Calculated properties

LC-ωPBE-D3(BJ)/SMD//B3LYP-D4 predicts that aqueous Ti–N bond cleavage by HF and H₃O⁺ in the TiF₃-NHTi(OH)₃ cluster model of an oxidized titanium nitride surface (3 further explicit waters, etchant at 1 mol/L, its parts already together, a path on which the metal first binds the new group) (remark: this method missed its lab check; in ωB97M-V/SMD it lies below a neighboring minimum, so is no barrier from that side; includes the metal's uptake of water; the metal may hold too few waters; forms with a further bridge, which can be much lower, were left out) has a ΔG‡(TS2, H transfer) measured from the separated reactants at 25 °C of -83.0 kJ mol⁻¹.

LC-ωPBE-D3(BJ)/SMD//B3LYP-D4 predicts that F⁻-induced Si–Ge bond scission in the SiGe model cluster Si(GeH₃)(OH)₂-GeH₃ in water (no further explicit waters, etchant at 1 mol/L, associative path) (remark: this method missed its lab check; in ωB97M-V/SMD it lies below a neighboring minimum, so is no barrier from that side; with so few waters the separated reactants lie too high, so the etchant seems too reactive) has a relative free energy of TS2 at 25 °C (Si-Ge cleavage, separated reactants taken as zero) of -34.1 kJ mol⁻¹.

ωB97M-V/SMD//B3LYP-D4 predicts that the hydrolytic cleavage of the Si-O bond in aqueous Si(CH₃)(OH)₂-OSiH₃ (a cluster representing a low-k OSG dielectric) (2 further explicit waters, in pure water, associative path) (remark: this method missed its lab check; in ωB97M-V/SMD it lies below a neighboring minimum, so is no barrier from that side) has a ΔG‡(TS2, H transfer) measured from the separated reactants at 25 °C of 110.1 kJ mol⁻¹.

r2SCAN-D4/SMD//B3LYP-D4 gives the Si-Si bond-breaking attack of OH⁻(aq) on the Si(OH)₃-SiH(SiH₃)₂ cluster model of silicon (3 further explicit waters, etchant at 1 mol/L, associative path) (remark: this method missed its lab check; in ωB97M-V/SMD it lies below a neighboring minimum, so is no barrier from that side) a free energy of the Si–Si cleavage transition state TS2 at 25 °C relative to the reactants at infinite separation of 7.7 kJ mol⁻¹.

ωB97M-V/SMD//B3LYP-D4 gives the aqueous cleavage of the Si-Si bond of SiH2F-SiH3 (a cluster model of silicon) by water (helped by H3PO4) (3 further explicit waters, etchant at 1 mol/L, associative path) (remark: this method missed its lab check; the vibrations don't confirm a saddle) a free energy of the Si–Si cleavage transition state TS2 at 25 °C relative to the reactants at infinite separation of 103.7 kJ mol⁻¹.

PBE0-D3(BJ)/SMD//B3LYP-D4 predicts that the aqueous oxidation of the Si-Si bond of Si(OH)3-Si(SiH3)(GeH3)2 (a cluster model of SiGe) by peracetic acid (3 further explicit waters, etchant at 1 mol/L, multistep oxidation) (remark: this method missed its lab check; in ωB97M-V/SMD it lies below a neighboring minimum, so is no barrier from that side) has a ΔG‡(TS2, H transfer) measured from the separated reactants at 25 °C of 50.5 kJ mol⁻¹.

ωB97M-V/C-PCM//B3LYP-D4 predicts that the aqueous cleavage of the Si-Si bond of Si(OH)2-Si on an edge of a ten-atom cage cut from silicon and capped with H, as on a (100) face (a cluster model of silicon) by acid hydrolysis with H3O⁺ (3 further explicit waters, etchant at 1 mol/L, direct path with no adduct) (remark: this method missed its lab check; in ωB97M-V/SMD it lies below a neighboring minimum, so is no barrier from that side; probably too high, as the hydronium must stay beside the bond) has a Gibbs energy ΔG at 25 °C of transition state 2 (2 hydrogen transfers) referenced to infinitely separated reactants of 130.1 kJ mol⁻¹.

ωB97M-V/C-PCM//B3LYP-D4 predicts that the aqueous cleavage of the Si-N bond of SiF3-N(SiH3)2 (a cluster model of silicon nitride) by water (helped by acetic acid) (3 further explicit waters, etchant at 1 mol/L, associative path) (remark: this method missed its lab check; in ωB97M-V/SMD it lies below a neighboring minimum, so is no barrier from that side) has a ΔG‡(TS2, H transfer) measured from the separated reactants at 25 °C of 13.3 kJ mol⁻¹.

LC-ωPBE-D3(BJ)/SMD//B3LYP-D4 predicts that the cleavage of the Si–O bond by HF in water for the SiF₃-OSiH₃ cluster model of SiO₂ (no further explicit waters, etchant at 1 mol/L, associative path) (remark: this method missed its lab check; no saddle was found, so a constrained structure stands in for it; in ωB97M-V/SMD it lies below a neighboring minimum, so is no barrier from that side) has a relative free energy of TS2 at 25 °C (Si-O cleavage, separated reactants taken as zero) of 22.6 kJ mol⁻¹.

DLPNO-CCSD(T)/CBS//B3LYP-D4 plus ωB97M-V/SMD solvation predicts that the aqueous cleavage of the Si-H bond of SiH(NH2)2-H (a cluster model of hydrogen-rich nitride or polysilazane) by water (3 further explicit waters, in pure water, associative path) (remark: this method missed its lab check; in ωB97M-V/SMD it lies below a neighboring minimum, so is no barrier from that side) has a Gibbs energy ΔG at 25 °C of transition state 2 (2 hydrogen transfers) referenced to infinitely separated reactants of 59.0 kJ mol⁻¹.

ωB97M-V/C-PCM//B3LYP-D4 gives the cleavage of the Si–O bond by H₃PO₄ in water for the Si(OSiH₃)F₂-OSiH₃ cluster model of SiO₂ (4 further explicit waters, etchant at 1 mol/L, associative path) (remark: this method missed its lab check; in ωB97M-V/SMD it lies below a neighboring minimum, so is no barrier from that side) a ΔG‡(TS2, H transfer) measured from the separated reactants at 25 °C of 53.0 kJ mol⁻¹.

LC-ωPBE-D3(BJ)/SMD//B3LYP-D4 predicts that the breaking of the silicon–silicon bond in SiH₃-SiH₃ (a molecular model of silicon) by the OH⁻ ion in water (no further explicit waters, etchant at 1 mol/L, associative path) (remark: this method missed its lab check; no saddle was found, so a constrained structure stands in for it; in ωB97M-V/SMD it lies below a neighboring minimum, so is no barrier from that side; with so few waters the separated reactants lie too high, so the etchant seems too reactive) has a free energy of the Si–Si cleavage transition state TS2 at 25 °C relative to the reactants at infinite separation of 4.8 kJ mol⁻¹.

ωB97M-V/SMD//B3LYP-D4 gives the wet-chemical oxidation of silicon by an aqueous HCl/H₂O₂ mixture as modeled at the Si-Si bond of the SiH₂(OH)-SiH₃ cluster (3 further explicit waters, etchant at 1 mol/L, its parts already together, multistep oxidation) (remark: this method missed its lab check; in ωB97M-V/SMD it lies below a neighboring minimum, so is no barrier from that side) a ΔG‡(TS2, H transfer) measured from the separated reactants at 25 °C of 37.4 kJ mol⁻¹.

ωB97M-V/C-PCM//B3LYP-D4 predicts that the aqueous cleavage of the Si-Cl bond of Si(SiH3)3-Cl (a cluster model of silicon after a halogen's etch) by HF (1 further explicit water, etchant at 1 mol/L, associative path) (remark: this method missed its lab check; no saddle was found, so a constrained structure stands in for it; in ωB97M-V/SMD it lies below a neighboring minimum, so is no barrier from that side) has a relative free energy of TS2 at 25 °C (Si-Cl cleavage, separated reactants taken as zero) of 61.8 kJ mol⁻¹.

ωB97M-V/SMD//B3LYP-D4 predicts that H₃O⁺-promoted acid hydrolysis of the Si-Br bond of the halogen-etched Si model cluster Si(SiH₃)₃-Br in water (4 further explicit waters, etchant at 1 mol/L, associative path) (remark: this method missed its lab check; in ωB97M-V/SMD it lies below a neighboring minimum, so is no barrier from that side; probably too high, as the hydronium must stay beside the bond) has a Gibbs free energy of TS2 (Si–Br bond cleavage with H transfer) relative to the separated reactants at 25 °C of 41.0 kJ mol⁻¹.

ωB97M-V/SMD//B3LYP-D4 gives the aqueous oxidation of the In-Sb bond of In(OH)2(H2O)-SbH2 (a cluster model of InSb) by H2O2 (3 further explicit waters, etchant at 1 mol/L, multistep oxidation) (remark: this method missed its lab check; probably too high, as this functional overestimates saddles with a long O-O bond; includes the metal's uptake of water; the metal may hold too few waters) a Gibbs free energy of TS2 (Sb–O bond formation, In–Sb and O–O bond cleavage, H transfer) relative to the separated reactants at 25 °C of 100.6 kJ mol⁻¹.